- Ni2AuZn3 [P4/mmm]: r2SCAN volume-normalised absorption cross-section of a small spherical particle in water over 400–700 nm 22 μm²/μm³, volume-normalised absorption cross-section of a small spherical particle in water over 700–1350 nm 4.7 μm²/μm³